Calculated properties

We ran r2SCAN with half a core hole on an O atom (neighbours In at 2.05 Å (which has 5 O), In at 2.11 Å (6 O), In at 2.22 Å (6 O)) in amorphous indium gallium zinc oxide with an atomic ratio of In:Ga:Zn = 4:1:1 (defect-free, quenched sample 2, 1 eV broadening, energy scale calibrated to ZnO's measured peak) (remark: such values missed their lab check; a learned potential made the glass) and found that its X-ray absorption onset E_onset at the O K edge (0.25 Mb criterion) is 530.66 eV, its E_centroid (O K-edge XAS, 528–548 eV) is 538.26 eV, its oxygen K-edge absorption peak energy (1st of 3 peaks) is 533.4 eV, its photon energy of O K-edge absorption peak 2 of 3 is 539.2 eV and its energy of the 3rd of 3 peaks in the O K-edge XAS spectrum is 546.6 eV.
We ran transition-state theory on rev-vdW-DF2//r2SCAN+rVV10 on dichlorobis(cyclopentadienyl)hafnium adsorbed on a full inhibitor layer of bis(dimethylamino)dimethylsilane (bound by SiMe2(NMe2)2 → SiC4H12N* + C2H6N*; 1.3 per nm²), less one molecule per cell, on bare tungsten(110) (1.48 nm² cell, gas at 10 Pa) (remark: not checked against measurements; with estimated vibrations) and found that its log10(θ) at adsorption-desorption equilibrium for the intact molecule, 250 °C, reactions ignored is 0.0.
We ran r2SCAN on an O atom (bonded to 3 In and 1 Ga; 2.86 Å from the defect) at an O vacancy (charge 0; the missing O was bonded to 1 In, 1 Ga and 1 Zn; nearest metals Ga at 1.5 Å, In at 1.9 Å, Zn at 2.5 Å, Ga at 3.4 Å and Zn at 3.5 Å) in amorphous indium gallium zinc oxide with an atomic ratio of In:Ga:Zn = 2:1:1 (remark: not checked against measurements; a learned potential made the glass; with the core hole its sign may differ) and found that its initial-state ΔBE(O 1s) vs. the O mean in the defect-free film is 0.30 eV and its initial-state ΔBE(O 1s) vs. the same atom without the defect is -0.17 eV.
We ran B3LYP-D4/C-PCM with no outer waters on aqueous-phase [Al(H₃SiO₄)(OH)(H₂O)₄]+ (octahedral, singlet, ligand bound by 1 O, protonated at O ×3; ligand, in any protonation state: silicate) and found that its d(Al–O_ligand) is 1.807 Å, its Al–OH bond length is 1.781 Å, its distance from Al to the nearest coordinated water oxygen is 1.980 Å and its d_max(Al–OH2) is 1.997 Å.